Simulation summary

Formula, Symmetry, Case, Theory, Result
Pt₇Se₈, P3̄m1, spin-orbit: if heavy, "the Boltzmann equation for a metal (on r²SCAN's electron-phonon coupling, with PBEsol's spin-orbit correction)", "intrinsic (phonon-limited) resistivity ρe-ph at room temperature (r²SCAN plus SOC correction, if any) 34.40 uOhm cm; phonon-limited electrical resistivity at room temperature in the lowest-resistivity direction 24.21 uOhm cm; maximum-to-minimum directional resistivity ratio 8.96; r2SCAN electron mean free path at room temperature, including any spin-orbit correction 5.4 nm; Drude momentum relaxation time of electrons at room temperature in r2SCAN, with any spin-orbit coupling correction included 10.4 fs; 300 K resistivity of 8-nm-wide square nanowires from r2SCAN, corrected for spin-orbit interaction where applicable 34.9 uOhm cm"
Hf2CdN, P63/mmc, spin-orbit: if heavy, "the Boltzmann equation for a metal (on r²SCAN's electron-phonon coupling, with PBEsol's spin-orbit correction)", "intrinsic (phonon-limited) resistivity ρe-ph at room temperature (r²SCAN plus SOC correction, if any) 24.84 uOhm cm; phonon-limited electrical resistivity at room temperature in the lowest-resistivity direction 20.64 uOhm cm; maximum-to-minimum directional resistivity ratio 2.03; r2SCAN electron mean free path at room temperature, including any spin-orbit correction 7.6 nm; Drude momentum relaxation time of electrons at room temperature in r2SCAN, with any spin-orbit coupling correction included 12.4 fs; 300 K resistivity of 8-nm-wide square nanowires from r2SCAN, corrected for spin-orbit interaction where applicable 35.0 uOhm cm"
ordered ScCd₀.₅Zn₀.₅, Fm3̄m, spin-orbit: if heavy, "phonons alone in r²SCAN, at 300 K", "intrinsic (phonon-limited) resistivity ρe-ph at room temperature (r²SCAN plus SOC correction, if any) 19.99 uOhm cm; r2SCAN electron mean free path at room temperature, including any spin-orbit correction 6.0 nm"
TaWMo₂, Fm3̄m, spin-orbit: if heavy, "the Boltzmann equation for a metal (on r²SCAN's electron-phonon coupling, with PBEsol's spin-orbit correction)", "intrinsic (phonon-limited) resistivity ρe-ph at room temperature (r²SCAN plus SOC correction, if any) 5.49 uOhm cm; phonon-limited resistivity at room temperature along the most conductive direction (r2SCAN, with any spin-orbit correction) 5.49 uOhm cm; resistivity along the most resistive direction divided by that along the least resistive (r²SCAN, any spin-orbit correction included) 1.00; electron λ_mfp(300 K) 18.0 nm; Drude momentum relaxation time of electrons at room temperature in r2SCAN, with any spin-orbit coupling correction included 18.7 fs; 300 K resistivity of 8-nm-wide square nanowires from r2SCAN, corrected for spin-orbit interaction where applicable 18.2 uOhm cm"
V₂Mo₃, R3̄m, spin-orbit: if heavy, "phonons alone in r²SCAN, at 300 K", "intrinsic (phonon-limited) resistivity ρe-ph at room temperature (r²SCAN plus SOC correction, if any) 7.30 uOhm cm; r2SCAN electron mean free path at room temperature, including any spin-orbit correction 12.3 nm"
scandium monoselenide (ScSe), P6₃/mmc, spin-orbit: if heavy, "phonons alone in r²SCAN, at 300 K", "intrinsic (phonon-limited) resistivity ρe-ph at room temperature (r²SCAN plus SOC correction, if any) 67.11 uOhm cm; r2SCAN electron mean free path at room temperature, including any spin-orbit correction 5.1 nm"
Ca₂LaN₂, P3̄m1, spin-orbit: if heavy, "phonons alone in r²SCAN, at 300 K", "intrinsic (phonon-limited) resistivity ρe-ph at room temperature (r²SCAN plus SOC correction, if any) 17.57 uOhm cm; r2SCAN electron mean free path at room temperature, including any spin-orbit correction 28.5 nm"
Pd₃Zn₄, Immm, spin-orbit: if heavy, "phonons alone in r²SCAN, at 300 K", "intrinsic (phonon-limited) resistivity ρe-ph at room temperature (r²SCAN plus SOC correction, if any) 6.53 uOhm cm; r2SCAN electron mean free path at room temperature, including any spin-orbit correction 18.8 nm"
B1 scandium monoantimonide, -, spin-orbit: if heavy, "the Boltzmann equation for a metal (on r²SCAN's electron-phonon coupling, with PBEsol's spin-orbit correction)", "intrinsic (phonon-limited) resistivity ρe-ph at room temperature (r²SCAN plus SOC correction, if any) 17.91 uOhm cm; phonon-limited resistivity at room temperature along the most conductive direction (r2SCAN, with any spin-orbit correction) 17.91 uOhm cm; resistivity along the most resistive direction divided by that along the least resistive (r²SCAN, any spin-orbit correction included) 1.00; r2SCAN electron mean free path at room temperature, including any spin-orbit correction 28.2 nm; Drude momentum relaxation time of electrons at room temperature in r2SCAN, with any spin-orbit coupling correction included 41.0 fs; 300 K resistivity of 8-nm-wide square nanowires from r2SCAN, corrected for spin-orbit interaction where applicable 65.5 uOhm cm"
CsZn₂P₂, I4/mmm, spin-orbit: if heavy, "phonons alone in r²SCAN, at 300 K", "intrinsic (phonon-limited) resistivity ρe-ph at room temperature (r²SCAN plus SOC correction, if any) 33.21 uOhm cm; r2SCAN electron mean free path at room temperature, including any spin-orbit correction 8.1 nm"
ScSbTe, P4/nmm, spin-orbit: if heavy, "the Boltzmann equation for a metal (on r²SCAN's electron-phonon coupling, with PBEsol's spin-orbit correction)", "intrinsic (phonon-limited) resistivity ρe-ph at room temperature (r²SCAN plus SOC correction, if any) 27.71 uOhm cm; phonon-limited electrical resistivity at room temperature in the lowest-resistivity direction 19.18 uOhm cm; maximum-to-minimum directional resistivity ratio 13.04; r2SCAN electron mean free path at room temperature, including any spin-orbit correction 11.9 nm; Drude momentum relaxation time of electrons at room temperature in r2SCAN, with any spin-orbit coupling correction included 12.7 fs; 300 K resistivity of 8-nm-wide square nanowires from r2SCAN, corrected for spin-orbit interaction where applicable 54.1 uOhm cm"
CaIn₂Te₃, P3̄m1, spin-orbit: if heavy, "the Boltzmann equation for a metal (on r²SCAN's electron-phonon coupling, with PBEsol's spin-orbit correction)", "intrinsic (phonon-limited) resistivity ρe-ph at room temperature (r²SCAN plus SOC correction, if any) 199.86 uOhm cm; phonon-limited electrical resistivity at room temperature in the lowest-resistivity direction 136.19 uOhm cm; maximum-to-minimum directional resistivity ratio 22.57; r2SCAN electron mean free path at room temperature, including any spin-orbit correction 3.6 nm; Drude momentum relaxation time of electrons at room temperature in r2SCAN, with any spin-orbit coupling correction included 5.4 fs; 300 K resistivity of 8-nm-wide square nanowires from r2SCAN, corrected for spin-orbit interaction where applicable 169.5 uOhm cm"